Simulation summary

Q: What does r²SCAN give for a Zn atom (bonded to 4 O; 2.48 Å from the defect) at interstitial H (charge +1; as a hydroxyl; nearest metals Zn at 2.4 Å, Zn at 2.4 Å, Zn at 2.5 Å, Zn at 2.5 Å and Zn at 2.7 Å) in gallium zinc oxide (amorphous, 1 Ga per 5 Zn) (remark: not checked against measurements; a learned potential made the glass; without the cell's charged background, about 0.2 eV higher per unit of positive charge; with the core hole its sign may differ)?
A: The initial-state Zn 1s binding-energy shift (relative to its element's mean in the defect-free film) is 0.15 eV and the initial-state Zn 1s binding-energy shift (relative to the same atom without the defect) is 0.23 eV.

Q: What does r²SCAN give for a Zn atom (neighbours O at 1.92, 1.92 and 1.94 Å; nearest metal Zn at 2.86 Å; 2.52 Å from the defect) at an O vacancy (charge +2; the missing O was bonded to 1 In and 3 Zn; nearest metals Zn at 2.0 Å, Zn at 2.1 Å, Zn at 2.5 Å, In at 2.8 Å and In at 2.9 Å) in amorphous In-Zn oxide (In:Zn = 1:2) (remark: not checked against measurements; a learned potential made the glass; includes a lasting rearrangement of the glass; without the cell's charged background, about 0.2 eV higher per unit of positive charge; with the core hole its sign may differ)?
A: The initial-state Zn 1s binding-energy shift (relative to its element's mean in the defect-free film) is 0.84 eV and the initial-state Zn 1s binding-energy shift (relative to the same atom without the defect) is 1.02 eV.